Computed values

[MACE-MPA-0 (machine-learned potential)] orthorhombic ordered Ta0.25Nb0.75N [Imm2], +1.2% biaxial strain in the (001) plane: E_strain = 6.332 meV atom⁻¹, mean in-plane stress σ∥ (positive = tensile) = 7.729 GPa